Computed values

Boltzmann equation in r2SCAN+rVV10 run on S2SeTeW2 (Cm, #8) finished: wave-like tunneling fraction of the lattice thermal conductivity at room temperature from the Boltzmann transport equation with r2SCAN = 0.16 %, κL anisotropy (max/min) at room temperature from the r²SCAN phonon BTE = 19.73, lowest principal lattice thermal conductivity at room temperature from the phonon Boltzmann equation with r2SCAN force constants = 2.32 W/(m K), r2SCAN BTE mode-averaged phonon linewidth normalized by frequency at room temperature = 0.21 %, direction-averaged lattice thermal conductivity κL at room temperature from dispersion-corrected r2SCAN = 29.5 W/(m K)
r²SCAN run on Ca3(BO3)2 (R-3c) finished: bulk modulus = 97 GPa
r²SCAN run on Ru5Si3 (103) surface (P4/mmm, #123) finished: electron work function = 4.94 eV
r²SCAN run on AgCdInP2S2Si (P-421m, #113) finished: crystal density = 4.43 g/cm³, energy above the convex hull of competing phases = 37 meV per atom, cohesive energy per atom = 3.40 eV/atom
r²SCAN run on BaAs2O6 (P-31m) finished: r2SCAN high-frequency relative permittivity = 3.29
HSE06 run on CuGaAlF7 (P-1) finished: calculated energy band gap = 3.59 eV
HSE06 run on B2AsP (P-4m2) finished: calculated Eg (direct) = 1.99 eV
r²SCAN run on Ra2Sb4Si (I-42d, #122) finished: G = 17 GPa, Young's modulus of elasticity = 44 GPa
derived from AMSET without the carriers' screening of phonons (r2SCAN's bands fitted to HSE06's, with spin-orbit coupling), and from the phonons' Boltzmann equation (r2SCAN) run on Ag2HgSiTe4 (Pmn21, #31) finished: maximum p-type thermoelectric figure of merit at 600 K (κL scaled from 300 K) = 0.71
r2SCAN+U run on Cu3HfLiO6Ti (C2, #5) finished: volume per atom = 12.0 Å^3/atom
r²SCAN run on Li2O8PbSrV2 (P-4, #81) finished: r2SCAN high-frequency relative permittivity = 3.82
PBEsol run on AuHf2Pt2TiZn3 (010) surface (Cmcm, #63) finished: surface energy = 1.74 J/m^2
r2SCAN+rVV10 run on Dy3NiAl3Ge2 (P-62m) (remark: 4f moments left out) finished: magnetization M = 0.00 μB per atom
r2SCAN+U run on CuGa2O4 (I41/amd, #141) finished: volume per atom = 10.2 Å^3/atom
DD-RSH-CAM with spin-orbit coupling run on Al3AsSe3 (R3m) finished: calculated energy band gap = 2.12 eV
r²SCAN run on Fe2SiTa (Fm-3m, #225) finished: bulk modulus = 222 GPa
r²SCAN run on InLaO8W2 (I-4, #82) finished: magnetization M = 0.00 μB per atom
Boltzmann equation in r2SCAN run on NbBO4 (I41/amd), temperature: 300, grain: 20 finished: average κL at room temperature (BTE, r2SCAN) = 38.47 W/(m K), lowest principal lattice thermal conductivity at room temperature from the phonon Boltzmann equation with r2SCAN force constants = 34.59 W/(m K), κL anisotropy (max/min) at room temperature from the r²SCAN phonon BTE = 1.34, r2SCAN BTE mode-averaged phonon linewidth normalized by frequency at room temperature = 0.65 %, wave-like tunneling fraction of the lattice thermal conductivity at room temperature from the Boltzmann transport equation with r2SCAN = 1.21 %, r²SCAN κl,avg at room temperature and grain size d = 20 nm = 9.8 W/(m K)
strained cells' stresses (r2SCAN) run on GaTe6Y3 (Cmc21, #36), temperature: 900, bands: hse06, carriers: holes, doping: 19 finished: longitudinal modulus CL as entered in AMSET = 71 GPa
r²SCAN run on AuCu2PbPdY (Cm, #8) finished: ΔEf = -0.42 eV/atom
LDA run on B2BaPt2 (I4/mmm, #139) finished: ΔEf = -0.36 eV/atom
r2SCAN+U with independent particles and r2SCAN+U's gap, where absorption reaches 1 per μm run on O9Ta2V4 (Pbcn, #60) (remark: by direct transitions alone, 0.08 eV above the indirect gap) finished: photon energy at which the absorption coefficient reaches 1 μm⁻¹ = 1.80 eV
r²SCAN run on Ba9La2O36Ti12 (02-21) surface (P3m1, #156) finished: surface energy = 0.97 J/m^2
r²SCAN run on Li2PtSb (F-43m, #216) finished: r2SCAN resistivity of a square wire of width 8 nm at room temperature = 29.1 μΩ-cm
r2SCAN+rVV10 run on B3 BeTe finished: G = 43 GPa, Young's modulus of elasticity = 104 GPa
rev-vdW-DF2 run on LiMoOCl2F3 (P-1) finished: calculated energy band gap = 1.87 eV
r²SCAN run on Ag2O3Si (P21/c, #14) finished: ΔEf = -1.55 eV/atom
r²SCAN run on CrNi2O8W (Pmmn, #59) finished: magnetization M = 0.00 μB per atom
r2SCAN+rVV10 run on Mg2Sb3Sr2 (C2/m, #12) finished: a-axis lattice thermal conductivity at room temperature (r2SCAN, phonon BTE) = 1.85 W/(m K), lattice thermal cond. κ_latt ∥ b (T = 300 K, r2SCAN, Boltzmann eq.) = 2.64 W/(m K), κL,c(300 K) from DFT (r2SCAN) + phonon BTE = 2.15 W/(m K), r2SCAN BTE mean free path Λ50 at 50% thermal conductivity accumulation at room temperature = 23.3 nm, mean κ_lat at room temperature with no phonon–isotope scattering (r2SCAN phonon BTE) = 2.20 W/(m K), 4ph scattering rate Γ_4ph normalised by the total rate for heat-carrying modes at room temperature (BTE with r2SCAN force constants) = 10.0 %
r2SCAN+U run on AlB2O6Ti (P2/c, #13) finished: percentage of the positive CTE contribution offset by negative-Grüneisen modes at room temperature (r2SCAN+U) = 0.00 %, average linear thermal expansion coefficient at room temperature from r2SCAN+U in the full quasi-harmonic approximation = 5.8 ppm/°C
r²SCAN run on Ag2Mg5P4 (I-42m, #121) finished: magnetization M = 0.00 μB per atom
r²SCAN run on O12Ti3W2 (010) surface (Pbcn, #60) (remark: perhaps lowered by a distortion) finished: surface energy = 0.72 J/m^2